Q: What does r2SCAN+rVV10 on rescaled PBEsol geometries give for the B step (close-packed, with a triangular microfacet) on the (111) surface of Co in Fm-3m (unreconstructed, one layer high, from the vicinal (331) surface with terraces 5.0 Å wide) (remark: such dipoles came out smaller than the few measured ones)?
A: The dipole moment per step-edge period μ_step (positive for a work function decrease) is 0.195 D.

Task: estimate the LDA on rescaled PBEsol geometries result for the [1-11] step on the (110) surface of WSi2 (C11b, no reconstruction, monolayer-high step from the (4 3 -1) vicinal surface, terrace width 13.7 Å, third lowest-energy edge termination in PBEsol at midway chemical potentials, lowest-coordinated atom W with 5 neighbours, 1 fewer Si atom per period than bulk crystal and terraces) (remark: such dipoles came out smaller than the few measured ones).
Answer: dipole moment per step-edge period μ_step (positive for a work function decrease) 0.333 D